compound  case  method  remark  isotropic ¹¹B hyperfine coupling constant [MHz]  ¹¹B anisotropic hyperfine constant b (A∥ = a + 2b) [MHz]  CQ(¹¹B) [MHz]  integrated spin magnetization in the atom's Voronoi volume [electrons]
hexagonal BN  (C_{B}–Vac_{B}) defect complex, at the measured lattice, charge 0, spin 1, about Cs symmetry, nucleus: B with 3 N at 1.40 to 1.46 Å, 1.4 Å from the atom with the most spin  DD-PBE0 on HSE06 geometries  not fully relaxed  -4.47  3.46  3.54  0.003